{"formula": "Na4SiO4 (tetrasodium orthosilicate)", "sg": "P-1, No. 2", "xc": "DFT-r2SCAN", "lattice vibrational free energy at 50 K [meV per atom]": 66, "lattice vibrational free energy at 100 K [meV per atom]": 64, "lattice vibrational free energy at 200 K [meV per atom]": 55, "lattice vibrational free energy at 298 K [meV per atom]": 37, "lattice vibrational free energy at 600 K [meV per atom]": -52, "lattice vibrational free energy at 1000 K [meV per atom]": -226}
{"formula": "AgIn2AsTe2", "sg": "I-4m2", "case": "holes", "xc": "r2SCAN with spin–orbit coupling", "remark": "The undoped crystal's own electrons and holes change the coefficient by 10 μV/K or more up to 10¹⁹ per cm³ at 300 K, up to 10¹⁹ at 600 K and up to 10²⁰ at 900 K, and the second set's often at heavier doping and lower temperature too. Those values, of which some even have their sign reversed, hang on the gap, and on giving electrons and holes the same relaxation time. r2SCAN usually makes a gap too narrow. HSE06 gives these bands a gap of 0.34 eV", "(S²σ/τ)_max at T = 300 K [×10¹⁰ W/(m K² s)]": 10, "(S²σ/τ)_max at T = 600 K [×10¹⁰ W/(m K² s)]": 30, "(S²σ/τ)_max at T = 900 K [×10¹⁰ W/(m K² s)]": 49}